Hf(0001)/w-GaN(0001)/Hf(0001) junction in short circuit, 8 cation planes thick, hcp Hf strained to fit the film, single domain, planes counted from the interface that the polarization points away from
functional: r2SCAN+rVV10
remark: not checked against measurements; an interface reacted
out-of-plane polar off-centering of cations relative to anions in cation plane 1: 3.39 angstrom
out-of-plane polar off-centering of cations relative to anions in cation plane 2: 0.64 angstrom
out-of-plane polar off-centering of cations relative to anions in cation plane 3: 0.65 angstrom
out-of-plane polar off-centering of cations relative to anions in cation plane 4: 0.65 angstrom
out-of-plane polar off-centering of cations relative to anions in cation plane 5: 0.65 angstrom
out-of-plane polar off-centering of cations relative to anions in cation plane 6: 0.65 angstrom

short-circuited TaN(111)/ZnO(0001)/TaN(111) capacitor with a wurtzite film and N-terminated electrodes, 8 cation monolayers, rocksalt TaN epitaxially strained to the film, atomically sharp interfaces, monodomain, layers counted along P
functional: r2SCAN+rVV10
remark: not checked against measurements; an electrode reconstructed
out-of-plane polar off-centering of cations relative to anions in cation plane 1: 0.66 angstrom
out-of-plane polar off-centering of cations relative to anions in cation plane 2: 0.65 angstrom
out-of-plane polar off-centering of cations relative to anions in cation plane 3: 0.64 angstrom
out-of-plane polar off-centering of cations relative to anions in cation plane 4: 0.64 angstrom
out-of-plane polar off-centering of cations relative to anions in cation plane 5: 0.63 angstrom
out-of-plane polar off-centering of cations relative to anions in cation plane 6: 0.63 angstrom

short-circuited RhAl(001)/Al₀.₆₇Sc₀.₃₃N(0001)/RhAl(001) capacitor with a wurtzite film and Al-terminated electrodes, 8 cation planes thick, ordered alloy with zigzag chains of the rarer cation, CsCl-type RhAl strained to fit the film, abrupt single-domain model, planes counted from the interface that the polarization points away from
functional: r2SCAN+rVV10
remark: not checked against measurements; the electrode is strained by up to 5.3%
out-of-plane polar off-centering of cations relative to anions in cation plane 1: 0.56 angstrom
out-of-plane polar off-centering of cations relative to anions in cation plane 2: 0.54 angstrom
out-of-plane polar off-centering of cations relative to anions in cation plane 3: 0.54 angstrom
out-of-plane polar off-centering of cations relative to anions in cation plane 4: 0.54 angstrom
out-of-plane polar off-centering of cations relative to anions in cation plane 5: 0.54 angstrom
out-of-plane polar off-centering of cations relative to anions in cation plane 6: 0.54 angstrom

T-phase (P4mm) BaTiO₃ (001) layer between two grounded Al (001) contacts, 17 cation planes thick, ending in TiO2, fcc Al strained to fit the film, abrupt single-domain model, planes counted from the interface that the polarization points away from
functional: r2SCAN+rVV10
remark: not checked against measurements
out-of-plane polar off-centering of cations relative to anions in cation plane 1: 0.24 angstrom
out-of-plane polar off-centering of cations relative to anions in cation plane 2: 0.16 angstrom
out-of-plane polar off-centering of cations relative to anions in cation plane 3: 0.17 angstrom
out-of-plane polar off-centering of cations relative to anions in cation plane 4: 0.14 angstrom
out-of-plane polar off-centering of cations relative to anions in cation plane 5: 0.15 angstrom
out-of-plane polar off-centering of cations relative to anions in cation plane 6: 0.13 angstrom

a shorted capacitor of tetragonal (P4mm) BaTiO3 (001) between Ag(001) electrodes, 17 cation planes thick, ending in BaO, fcc Ag strained to fit the film, abrupt single-domain model, planes counted from the interface that the polarization points away from
functional: r2SCAN+rVV10
remark: not checked against measurements
out-of-plane polar off-centering of cations relative to anions in cation plane 1: 0.17 angstrom
out-of-plane polar off-centering of cations relative to anions in cation plane 2: 0.05 angstrom
out-of-plane polar off-centering of cations relative to anions in cation plane 3: 0.10 angstrom
out-of-plane polar off-centering of cations relative to anions in cation plane 4: 0.09 angstrom
out-of-plane polar off-centering of cations relative to anions in cation plane 5: 0.08 angstrom
out-of-plane polar off-centering of cations relative to anions in cation plane 6: 0.09 angstrom

wurtzite Ga₀.₆₇Sc₀.₃₃N(0001) capacitor with short-circuited Pt(111) electrodes, t = 8 cation layers, ordered zigzag chains of minority cations, fcc Pt strained to film, monodomain, abrupt interfaces, layers numbered along +P
functional: r2SCAN+rVV10
remark: not checked against measurements
out-of-plane polar off-centering of cations relative to anions in cation plane 1: 0.54 angstrom
out-of-plane polar off-centering of cations relative to anions in cation plane 2: 0.59 angstrom
out-of-plane polar off-centering of cations relative to anions in cation plane 3: 0.59 angstrom
out-of-plane polar off-centering of cations relative to anions in cation plane 4: 0.59 angstrom
out-of-plane polar off-centering of cations relative to anions in cation plane 5: 0.59 angstrom
out-of-plane polar off-centering of cations relative to anions in cation plane 6: 0.58 angstrom

short-circuited ZrN(111)/Al₀.₆₇Sc₀.₃₃N(0001)/ZrN(111) capacitor with a wurtzite film and N-terminated electrodes, t = 8 cation layers, ordered zigzag chains of minority cations, ZrN (B1) strained to film, monodomain, abrupt interfaces, layers numbered along +P
functional: r2SCAN+rVV10
remark: not checked against measurements; an electrode reconstructed
out-of-plane polar off-centering of cations relative to anions in cation plane 1: 0.47 angstrom
out-of-plane polar off-centering of cations relative to anions in cation plane 2: 0.48 angstrom
out-of-plane polar off-centering of cations relative to anions in cation plane 3: 0.48 angstrom
out-of-plane polar off-centering of cations relative to anions in cation plane 4: 0.48 angstrom
out-of-plane polar off-centering of cations relative to anions in cation plane 5: 0.48 angstrom
out-of-plane polar off-centering of cations relative to anions in cation plane 6: 0.48 angstrom

wurtzite-structured Al₀.₇₅Sc₀.₂₅N(0001) thin film with boron-terminated ZrB₂(0001) top and bottom electrodes shorted together, 8 cation planes thick, ordered alloy with zigzag chains of the rarer cation, AlB2-type ZrB2 strained to fit the film, abrupt single-domain model, planes counted from the interface that the polarization points away from
functional: r2SCAN+rVV10
remark: not checked against measurements
out-of-plane polar off-centering of cations relative to anions in cation plane 1: 0.50 angstrom
out-of-plane polar off-centering of cations relative to anions in cation plane 2: 0.59 angstrom
out-of-plane polar off-centering of cations relative to anions in cation plane 3: 0.58 angstrom
out-of-plane polar off-centering of cations relative to anions in cation plane 4: 0.57 angstrom
out-of-plane polar off-centering of cations relative to anions in cation plane 5: 0.57 angstrom
out-of-plane polar off-centering of cations relative to anions in cation plane 6: 0.57 angstrom

metal–ferroelectric–metal stack (P4mm BaTiO₃ (001) film, NiAl (001) electrodes with Ni termination, short-circuited), 16 cation planes thick, ending in TiO2 below and BaO above, CsCl-type NiAl strained to fit the film, abrupt single-domain model, polarized toward the top interface, reached by spontaneous reversal from the opposite polarity, planes counted from the interface that the polarization points away from
functional: r2SCAN+rVV10
remark: not checked against measurements
out-of-plane polar off-centering of cations relative to anions in cation plane 1: 0.12 angstrom
out-of-plane polar off-centering of cations relative to anions in cation plane 2: 0.11 angstrom
out-of-plane polar off-centering of cations relative to anions in cation plane 3: 0.14 angstrom
out-of-plane polar off-centering of cations relative to anions in cation plane 4: 0.12 angstrom
out-of-plane polar off-centering of cations relative to anions in cation plane 5: 0.14 angstrom
out-of-plane polar off-centering of cations relative to anions in cation plane 6: 0.12 angstrom

shorted PbTiO₃ FeCAP (P4mm phase, (001) orientation) with RuO₂-terminated SrRuO₃(001) on both sides, 17 cation planes thick, ending in PbO, cubic perovskite SrRuO3 strained to fit the film, abrupt single-domain model, with Ba in place of all the outermost cations at its top interface, polarized away from the top interface, planes counted from the interface that the polarization points away from
functional: r2SCAN+rVV10
remark: not checked against measurements
out-of-plane polar off-centering of cations relative to anions in cation plane 1: 0.24 angstrom
out-of-plane polar off-centering of cations relative to anions in cation plane 2: 0.25 angstrom
out-of-plane polar off-centering of cations relative to anions in cation plane 3: 0.24 angstrom
out-of-plane polar off-centering of cations relative to anions in cation plane 4: 0.22 angstrom
out-of-plane polar off-centering of cations relative to anions in cation plane 5: 0.26 angstrom
out-of-plane polar off-centering of cations relative to anions in cation plane 6: 0.22 angstrom

metal–ferroelectric–metal stack (P4mm BaTiO₃ (001) film, RhAl (001) electrodes with Rh termination, short-circuited), 16 cation planes thick, ending in TiO2 below and BaO above, CsCl-type RhAl strained to fit the film, abrupt single-domain model, polarized toward the top interface, reached by spontaneous reversal from the opposite polarity, planes counted from the interface that the polarization points away from
functional: r2SCAN+rVV10
remark: not checked against measurements; the electrode is strained by up to 5.7%
out-of-plane polar off-centering of cations relative to anions in cation plane 1: 0.11 angstrom
out-of-plane polar off-centering of cations relative to anions in cation plane 2: 0.12 angstrom
out-of-plane polar off-centering of cations relative to anions in cation plane 3: 0.15 angstrom
out-of-plane polar off-centering of cations relative to anions in cation plane 4: 0.13 angstrom
out-of-plane polar off-centering of cations relative to anions in cation plane 5: 0.15 angstrom
out-of-plane polar off-centering of cations relative to anions in cation plane 6: 0.13 angstrom

a shorted capacitor of polar (Pca21) Hf0.5Zr0.5O2 (111) between Ru(0001) electrodes, 6 cation planes thick, ordered alloy, hcp Ru strained to fit the film, abrupt single-domain model, polarization counted from cubic fluorite, with 1/2 O added for each outermost cation at its top interface, polarized toward the top interface, planes counted from the interface that the polarization points away from
functional: r2SCAN+rVV10
remark: not checked against measurements
out-of-plane polar off-centering of cations relative to anions in cation plane 1: 0.18 angstrom
out-of-plane polar off-centering of cations relative to anions in cation plane 2: 0.20 angstrom
out-of-plane polar off-centering of cations relative to anions in cation plane 3: 0.20 angstrom
out-of-plane polar off-centering of cations relative to anions in cation plane 4: 0.20 angstrom
out-of-plane polar off-centering of cations relative to anions in cation plane 5: 0.20 angstrom
out-of-plane polar off-centering of cations relative to anions in cation plane 6: 0.20 angstrom

wurtzite Al₀.₆₇Sc₀.₃₃N(0001) capacitor with short-circuited Mo(110) electrodes, 8 cation planes thick, ordered alloy with zigzag chains of the rarer cation, bcc Mo strained to fit the film, abrupt single-domain model, with 1 N added for each outermost cation at its top interface, polarized toward the top interface, planes counted from the interface that the polarization points away from
functional: r2SCAN+rVV10
remark: not checked against measurements
out-of-plane polar off-centering of cations relative to anions in cation plane 1: 0.56 angstrom
out-of-plane polar off-centering of cations relative to anions in cation plane 2: 0.53 angstrom
out-of-plane polar off-centering of cations relative to anions in cation plane 3: 0.53 angstrom
out-of-plane polar off-centering of cations relative to anions in cation plane 4: 0.54 angstrom
out-of-plane polar off-centering of cations relative to anions in cation plane 5: 0.54 angstrom
out-of-plane polar off-centering of cations relative to anions in cation plane 6: 0.53 angstrom

a shorted capacitor of tetragonal (P4mm) BaTiO3 (001) between Rh(001) electrodes, 17 cation planes thick, ending in BaO, fcc Rh strained to fit the film, abrupt single-domain model, planes counted from the interface that the polarization points away from
functional: r2SCAN+rVV10
remark: not checked against measurements
out-of-plane polar off-centering of cations relative to anions in cation plane 1: 0.38 angstrom
out-of-plane polar off-centering of cations relative to anions in cation plane 2: 0.13 angstrom
out-of-plane polar off-centering of cations relative to anions in cation plane 3: 0.16 angstrom
out-of-plane polar off-centering of cations relative to anions in cation plane 4: 0.15 angstrom
out-of-plane polar off-centering of cations relative to anions in cation plane 5: 0.15 angstrom
out-of-plane polar off-centering of cations relative to anions in cation plane 6: 0.15 angstrom

T-phase (P4mm) BaTiO₃ (001) layer between two grounded Pt (001) contacts, 9 cation planes thick, ending in TiO2, fcc Pt strained to fit the film, abrupt single-domain model, polarity named as it started, planes counted from the interface that the polarization points away from
functional: r2SCAN+rVV10
remark: not checked against measurements; the film lost most of its polarization as it relaxed
out-of-plane polar off-centering of cations relative to anions in cation plane 1: -0.05 angstrom
out-of-plane polar off-centering of cations relative to anions in cation plane 2: 0.01 angstrom
out-of-plane polar off-centering of cations relative to anions in cation plane 3: 0.01 angstrom
out-of-plane polar off-centering of cations relative to anions in cation plane 4: 0.01 angstrom
out-of-plane polar off-centering of cations relative to anions in cation plane 5: 0.01 angstrom
out-of-plane polar off-centering of cations relative to anions in cation plane 6: 0.00 angstrom

wurtzite GaN(0001) capacitor with short-circuited W(110) electrodes, 8 cation planes thick, bcc W strained to fit the film, single domain, planes counted from the interface that the polarization points away from
functional: r2SCAN+rVV10
remark: not checked against measurements; an interface reacted
out-of-plane polar off-centering of cations relative to anions in cation plane 1: 1.01 angstrom
out-of-plane polar off-centering of cations relative to anions in cation plane 2: 0.64 angstrom
out-of-plane polar off-centering of cations relative to anions in cation plane 3: 0.65 angstrom
out-of-plane polar off-centering of cations relative to anions in cation plane 4: 0.65 angstrom
out-of-plane polar off-centering of cations relative to anions in cation plane 5: 0.65 angstrom
out-of-plane polar off-centering of cations relative to anions in cation plane 6: 0.65 angstrom

ferroelectric orthorhombic (Pca2_1) Hf₀.₅Zr₀.₅O₂(111) sandwiched between short-circuited Rh(111) electrodes, 6 cation planes thick, ordered alloy, fcc Rh strained to fit the film, abrupt single-domain model, polarization counted from cubic fluorite, polarized from bottom to top, with one O vacancy just under cation plane 3 from the bottom (by its place in the cubic fluorite), on a site that is fourfold in the bulk, one per 45 Å², neutral cell, planes counted from the interface that the polarization points away from
functional: r2SCAN+rVV10
remark: not checked against measurements
out-of-plane polar off-centering of cations relative to anions in cation plane 1: 0.10 angstrom
out-of-plane polar off-centering of cations relative to anions in cation plane 2: 0.13 angstrom
out-of-plane polar off-centering of cations relative to anions in cation plane 3: 0.21 angstrom
out-of-plane polar off-centering of cations relative to anions in cation plane 4: 0.20 angstrom
out-of-plane polar off-centering of cations relative to anions in cation plane 5: 0.20 angstrom
out-of-plane polar off-centering of cations relative to anions in cation plane 6: 0.27 angstrom

a shorted capacitor of tetragonal (P4mm) PbTiO3 (001) between SrO-ended SrMoO3(001) electrodes, 17 cation planes thick, ending in TiO2, cubic perovskite SrMoO3 strained to fit the film, abrupt single-domain model, planes counted from the interface that the polarization points away from
functional: r2SCAN+rVV10
remark: not checked against measurements
out-of-plane polar off-centering of cations relative to anions in cation plane 1: 0.27 angstrom
out-of-plane polar off-centering of cations relative to anions in cation plane 2: 0.31 angstrom
out-of-plane polar off-centering of cations relative to anions in cation plane 3: 0.25 angstrom
out-of-plane polar off-centering of cations relative to anions in cation plane 4: 0.31 angstrom
out-of-plane polar off-centering of cations relative to anions in cation plane 5: 0.25 angstrom
out-of-plane polar off-centering of cations relative to anions in cation plane 6: 0.31 angstrom

ferroelectric Pca2_1 HfO₂(111) film sandwiched between N-terminated MoN(0001) electrodes under short-circuit conditions, 6 cation layers in the film, MoN (NiAs prototype) strained to the film's in-plane lattice, sharp-interface monodomain model, P defined with respect to cubic fluorite, layers indexed from tail to head of P
functional: r2SCAN+rVV10
remark: not checked against measurements; the electrode is strained by up to 5.9%; an electrode reconstructed
out-of-plane polar off-centering of cations relative to anions in cation plane 1: 0.07 angstrom
out-of-plane polar off-centering of cations relative to anions in cation plane 2: 0.14 angstrom
out-of-plane polar off-centering of cations relative to anions in cation plane 3: 0.15 angstrom
out-of-plane polar off-centering of cations relative to anions in cation plane 4: 0.15 angstrom
out-of-plane polar off-centering of cations relative to anions in cation plane 5: 0.15 angstrom
out-of-plane polar off-centering of cations relative to anions in cation plane 6: 0.24 angstrom

shorted PbZr₀.₅Ti₀.₅O₃ FeCAP (P4mm phase, (001) orientation) with VO₂-terminated SrVO₃(001) on both sides, 17 cation planes thick, ending in PbO, ordered alloy, cubic perovskite SrVO3 strained to fit the film, abrupt single-domain model, planes counted from the interface that the polarization points away from
functional: r2SCAN+rVV10
remark: not checked against measurements
out-of-plane polar off-centering of cations relative to anions in cation plane 1: 0.34 angstrom
out-of-plane polar off-centering of cations relative to anions in cation plane 2: 0.33 angstrom
out-of-plane polar off-centering of cations relative to anions in cation plane 3: 0.41 angstrom
out-of-plane polar off-centering of cations relative to anions in cation plane 4: 0.32 angstrom
out-of-plane polar off-centering of cations relative to anions in cation plane 5: 0.42 angstrom
out-of-plane polar off-centering of cations relative to anions in cation plane 6: 0.32 angstrom

a shorted capacitor of wurtzite AlN (0001) between VO2-ended SrVO3(001) electrodes, 8 cation planes thick, cubic perovskite SrVO3 strained to fit the film, abrupt single-domain model, planes counted from the interface that the polarization points away from
functional: r2SCAN+rVV10
remark: not checked against measurements; an electrode reconstructed
out-of-plane polar off-centering of cations relative to anions in cation plane 1: 0.56 angstrom
out-of-plane polar off-centering of cations relative to anions in cation plane 2: 0.56 angstrom
out-of-plane polar off-centering of cations relative to anions in cation plane 3: 0.56 angstrom
out-of-plane polar off-centering of cations relative to anions in cation plane 4: 0.56 angstrom
out-of-plane polar off-centering of cations relative to anions in cation plane 5: 0.56 angstrom
out-of-plane polar off-centering of cations relative to anions in cation plane 6: 0.56 angstrom

a shorted capacitor of wurtzite Al0.67Sc0.33N (0001) between Pt(111) electrodes, 8 cation planes thick, ordered alloy with zigzag chains of the rarer cation, fcc Pt strained to fit the film, abrupt single-domain model, with Si in place of all the outermost cations at its top interface, polarized away from the top interface, planes counted from the interface that the polarization points away from
functional: r2SCAN+rVV10
remark: not checked against measurements
out-of-plane polar off-centering of cations relative to anions in cation plane 1: 0.10 angstrom
out-of-plane polar off-centering of cations relative to anions in cation plane 2: 0.47 angstrom
out-of-plane polar off-centering of cations relative to anions in cation plane 3: 0.51 angstrom
out-of-plane polar off-centering of cations relative to anions in cation plane 4: 0.52 angstrom
out-of-plane polar off-centering of cations relative to anions in cation plane 5: 0.51 angstrom
out-of-plane polar off-centering of cations relative to anions in cation plane 6: 0.51 angstrom

wurtzite GaN(0001) capacitor with short-circuited Ta(110) electrodes, 8 cation planes thick, bcc Ta strained to fit the film, single domain, planes counted from the interface that the polarization points away from
functional: r2SCAN+rVV10
remark: not checked against measurements; an interface reacted
out-of-plane polar off-centering of cations relative to anions in cation plane 1: 1.66 angstrom
out-of-plane polar off-centering of cations relative to anions in cation plane 2: 0.65 angstrom
out-of-plane polar off-centering of cations relative to anions in cation plane 3: 0.65 angstrom
out-of-plane polar off-centering of cations relative to anions in cation plane 4: 0.66 angstrom
out-of-plane polar off-centering of cations relative to anions in cation plane 5: 0.66 angstrom
out-of-plane polar off-centering of cations relative to anions in cation plane 6: 0.66 angstrom

short-circuited TiN(111)/Al₀.₆₇Sc₀.₃₃N(0001)/TiN(111) capacitor with a wurtzite film and N-terminated electrodes, t = 8 cation layers, ordered zigzag chains of minority cations, TiN (B1) strained to film, monodomain, abrupt interfaces, layers numbered along +P
functional: r2SCAN+rVV10
remark: not checked against measurements; the electrode is strained by up to 5.6%
out-of-plane polar off-centering of cations relative to anions in cation plane 1: 0.44 angstrom
out-of-plane polar off-centering of cations relative to anions in cation plane 2: 0.52 angstrom
out-of-plane polar off-centering of cations relative to anions in cation plane 3: 0.51 angstrom
out-of-plane polar off-centering of cations relative to anions in cation plane 4: 0.51 angstrom
out-of-plane polar off-centering of cations relative to anions in cation plane 5: 0.51 angstrom
out-of-plane polar off-centering of cations relative to anions in cation plane 6: 0.49 angstrom

wurtzite-structured Al₀.₆₇Sc₀.₃₃N(0001) thin film with boron-terminated ZrB₂(0001) top and bottom electrodes shorted together, 8 cation planes thick, ordered alloy with zigzag chains of the rarer cation, AlB2-type ZrB2 strained to fit the film, abrupt single-domain model, planes counted from the interface that the polarization points away from
functional: r2SCAN+rVV10
remark: not checked against measurements
out-of-plane polar off-centering of cations relative to anions in cation plane 1: 0.46 angstrom
out-of-plane polar off-centering of cations relative to anions in cation plane 2: 0.55 angstrom
out-of-plane polar off-centering of cations relative to anions in cation plane 3: 0.55 angstrom
out-of-plane polar off-centering of cations relative to anions in cation plane 4: 0.54 angstrom
out-of-plane polar off-centering of cations relative to anions in cation plane 5: 0.54 angstrom
out-of-plane polar off-centering of cations relative to anions in cation plane 6: 0.54 angstrom

wurtzite AlN(0001) capacitor with short-circuited V(110) electrodes, 8 cation planes thick, bcc V strained to fit the film, abrupt single-domain model, planes counted from the interface that the polarization points away from
functional: r2SCAN+rVV10
remark: not checked against measurements
out-of-plane polar off-centering of cations relative to anions in cation plane 1: 0.62 angstrom
out-of-plane polar off-centering of cations relative to anions in cation plane 2: 0.60 angstrom
out-of-plane polar off-centering of cations relative to anions in cation plane 3: 0.61 angstrom
out-of-plane polar off-centering of cations relative to anions in cation plane 4: 0.61 angstrom
out-of-plane polar off-centering of cations relative to anions in cation plane 5: 0.61 angstrom
out-of-plane polar off-centering of cations relative to anions in cation plane 6: 0.61 angstrom

TiC(001)/P4mm-KNbO₃(001)/TiC(001) capacitor under short-circuit boundary conditions, 17 cation planes thick, ending in NbO2, rock-salt TiC strained to fit the film, abrupt single-domain model, planes counted from the interface that the polarization points away from
functional: r2SCAN+rVV10
remark: not checked against measurements; the electrode is strained by up to 8.1%
out-of-plane polar off-centering of cations relative to anions in cation plane 1: 0.16 angstrom
out-of-plane polar off-centering of cations relative to anions in cation plane 2: 0.09 angstrom
out-of-plane polar off-centering of cations relative to anions in cation plane 3: 0.14 angstrom
out-of-plane polar off-centering of cations relative to anions in cation plane 4: 0.09 angstrom
out-of-plane polar off-centering of cations relative to anions in cation plane 5: 0.14 angstrom
out-of-plane polar off-centering of cations relative to anions in cation plane 6: 0.08 angstrom

metal–ferroelectric–metal stack (P4mm PbTiO₃ (001) film, IrAl (001) electrodes with Ir termination, short-circuited), 16 cation planes thick, ending in TiO2 below and PbO above, CsCl-type IrAl strained to fit the film, abrupt single-domain model, polarized away from the top interface, planes counted from the interface that the polarization points away from
functional: r2SCAN+rVV10
remark: not checked against measurements; the electrode is strained by up to 8.3%
out-of-plane polar off-centering of cations relative to anions in cation plane 1: 0.49 angstrom
out-of-plane polar off-centering of cations relative to anions in cation plane 2: 0.28 angstrom
out-of-plane polar off-centering of cations relative to anions in cation plane 3: 0.38 angstrom
out-of-plane polar off-centering of cations relative to anions in cation plane 4: 0.29 angstrom
out-of-plane polar off-centering of cations relative to anions in cation plane 5: 0.38 angstrom
out-of-plane polar off-centering of cations relative to anions in cation plane 6: 0.29 angstrom

wurtzite ZnO(0001) capacitor with short-circuited Ir(111) electrodes, single-domain film of 8 cation layers, sharp interfaces, fcc Ir electrodes strained to the film lattice, layer 1 at the interface P points away from
functional: r2SCAN+rVV10
remark: not checked against measurements
out-of-plane polar off-centering of cations relative to anions in cation plane 1: 0.62 angstrom
out-of-plane polar off-centering of cations relative to anions in cation plane 2: 0.64 angstrom
out-of-plane polar off-centering of cations relative to anions in cation plane 3: 0.65 angstrom
out-of-plane polar off-centering of cations relative to anions in cation plane 4: 0.65 angstrom
out-of-plane polar off-centering of cations relative to anions in cation plane 5: 0.65 angstrom
out-of-plane polar off-centering of cations relative to anions in cation plane 6: 0.65 angstrom

shorted BaTiO₃ FeCAP (P4mm phase, (001) orientation) with RuO₂-terminated SrRuO₃(001) on both sides, 17 cation planes thick, ending in BaO, cubic perovskite SrRuO3 strained to fit the film, abrupt single-domain model, with Ca in place of all the outermost cations at its top interface, polarized away from the top interface, planes counted from the interface that the polarization points away from
functional: r2SCAN+rVV10
remark: not checked against measurements
out-of-plane polar off-centering of cations relative to anions in cation plane 1: 0.13 angstrom
out-of-plane polar off-centering of cations relative to anions in cation plane 2: 0.11 angstrom
out-of-plane polar off-centering of cations relative to anions in cation plane 3: 0.08 angstrom
out-of-plane polar off-centering of cations relative to anions in cation plane 4: 0.08 angstrom
out-of-plane polar off-centering of cations relative to anions in cation plane 5: 0.07 angstrom
out-of-plane polar off-centering of cations relative to anions in cation plane 6: 0.09 angstrom

T-phase (P4mm) PbTiO₃ (001) layer between two grounded Rh (001) contacts, 17 cation planes thick, ending in TiO2, fcc Rh strained to fit the film, abrupt single-domain model, planes counted from the interface that the polarization points away from
functional: r2SCAN+rVV10
remark: not checked against measurements
out-of-plane polar off-centering of cations relative to anions in cation plane 1: 0.25 angstrom
out-of-plane polar off-centering of cations relative to anions in cation plane 2: 0.34 angstrom
out-of-plane polar off-centering of cations relative to anions in cation plane 3: 0.28 angstrom
out-of-plane polar off-centering of cations relative to anions in cation plane 4: 0.35 angstrom
out-of-plane polar off-centering of cations relative to anions in cation plane 5: 0.27 angstrom
out-of-plane polar off-centering of cations relative to anions in cation plane 6: 0.35 angstrom

ferroelectric orthorhombic (Pca2_1) Hf₀.₅Zr₀.₅O₂(111) sandwiched between short-circuited Ir(111) electrodes, abrupt monodomain MFM stack, ordered alloy of 8 cation layers, fcc Ir strained to the ferroelectric's lattice, P with respect to cubic fluorite, layers numbered from tail to head of P
functional: r2SCAN+rVV10
remark: not checked against measurements
out-of-plane polar off-centering of cations relative to anions in cation plane 1: 0.13 angstrom
out-of-plane polar off-centering of cations relative to anions in cation plane 2: 0.18 angstrom
out-of-plane polar off-centering of cations relative to anions in cation plane 3: 0.17 angstrom
out-of-plane polar off-centering of cations relative to anions in cation plane 4: 0.17 angstrom
out-of-plane polar off-centering of cations relative to anions in cation plane 5: 0.17 angstrom
out-of-plane polar off-centering of cations relative to anions in cation plane 6: 0.17 angstrom